DFT results

rev-vdW-DF2 gives atomic H adsorbed on Si-terminated PtSi(011) (axes b < a < c) precovered with 5.1 CH3 per nm² (1.58 nm² cell) (remark: this method missed its lab check on clean surfaces) a formation energy relative to H2(g) of 0.04 eV and an E_ads − E_ads(clean surface), positive if weaker of 0.69 eV.
rev-vdW-DF2 predicts that CH2C(O)CCHCHC on Pt(111) (remark: this method missed its lab check) has a formation energy relative to CH4(g), H2O(g) and H2(g) of 6.85 eV.
HISS gives a silicon vacancy near the interface of SiO2 with the (001) surface of relaxed Si0.5Ge0.5 (depth 3.3 Å in Si0.5Ge0.5 from interface 2, site bonded to 2 Ge and 2 Si, EF at VBM of Si0.5Ge0.5, relative to Si) (remark: one site in one model; not checked against measurements) a formation energy (q = +1) of 3.85 eV.
optB88-vdW//rev-vdW-DF2 gives CHCHCCCHCHC on Ir(100) (remark: the same calculation in rev-vdW-DF2 missed its lab check) a formation energy ΔEf with respect to gaseous CH4 and H2 of 6.02 eV.
r2SCAN+rVV10//rev-vdW-DF2 gives Ni(CH2CHCH2)Cp adsorbed on Ni-terminated δ-Ni2Si(100) (axes b < a < c) precovered with 22.9 Ni per nm² (in-plane cell area 1.05 nm²) (remark: the same calculation in rev-vdW-DF2 missed its lab check on clean surfaces) a formation energy with respect to gas-phase allyl(cyclopentadienyl)nickel of -4.05 eV and an E_ads − E_ads(clean surface), positive if weaker of -0.48 eV.
HSE06 (relaxed in HSE06) gives F-doped amorphous Ga-Zn-O (one F_O, Ga:Zn = 2:1) (O site with bonds to Ga (1.82, 1.95 Å) and Zn (1.98 Å) before defect formation, εF at the CBM, μ = ½E(F2) and ½E(O2)) (remark: a learned potential made the glass; not checked against measurements; one site in one model) a defect formation energy, q = +1 of -0.09 eV.
HISS predicts that self-trapped holes (a peroxide at charge +2) in amorphous Ga-Zn oxide (Ga:Zn = 1:5) (on atoms within a few Å of an O site at the valence band maximum, originally bonded to Ga at 1.89 Å, Zn at 2.02 Å, Zn at 2.08 Å and Zn at 2.16 Å, Fermi level at the CBM, relative to the perfect film) (remark: a learned potential made the glass; not checked against measurements, and a related check on crystals missed; a single hole may be bound too weakly; one site in one model; includes a lasting rearrangement of the glass; a lower form of another sort isn't counted) has a defect formation energy, q = +1 of 2.79 eV.
hybrid DFT (HSE06) predicts that self-trapped holes (a peroxide at charge +2) in amorphous In-Ga oxide (In:Ga = 1:5) (average over VBM sites, EF at the CBM, referenced to the pristine film) (remark: a learned potential made the glass; not checked against measurements, and a related check on crystals missed) has a defect formation energy, q = +2 of 4.23 eV.
rev-vdW-DF2 predicts that atomic H adsorbed on Si-terminated MnP-type RhSi(011) (axes b < a < c) precovered with 10.1 Si per nm² (1.58 nm² cell) (remark: this method missed its lab check on clean surfaces; the surface itself rearranges; the search may have missed a lower arrangement of the layer) has a formation energy relative to H2(g) of -0.51 eV and an E_ads − E_ads(clean surface), positive if weaker of -0.22 eV.
HISS gives Ga substituting for As near the interface of HfO2 on GaAs(110) (5.2 Å into the GaAs from interface 1, the upper (110) face of GaAs against HfO2, at a site bonded to 4 Ga, Fermi level at the VBM of GaAs, against α-Ga and grey As) (remark: one site in one model; its depth differs with its charge; a hybrid's energy for a metal is a doubtful reference; not checked against measurements) a formation energy (q = +2) of 2.59 eV.
HISS gives the O interstitial at SiO2/polar Al0.25Ga0.75N interfaces (5.7 Å into the amorphous SiO2 from interface 2, the N face, (000-1), of Al0.25Ga0.75N against SiO2, bonded to 1 O + 1 Si at charge +1, bonded to 1 Ga + 1 Si at charge -2, Fermi level at the VBM of Al0.25Ga0.75N, against O2 molecules) (remark: one site in one model; includes a wider rearrangement of the stack; the defect moves or rebonds away from this site; not converged with the cell's size; its depth differs with its charge; not checked against measurements) a formation energy (q = -2) of 7.04 eV.
optB88-vdW//rev-vdW-DF2 gives Al(iPr-amd)(CH3) adsorbed on Al/Cu-terminated η2-CuAl(001) (axes b < c < a) (iPr-amd: N,N'-diisopropylacetamidinate) (remark: the same calculation in rev-vdW-DF2 missed its lab check) a reaction energy to form it from solid aluminum and gaseous CH4, NH3 and H2 of 3.99 eV.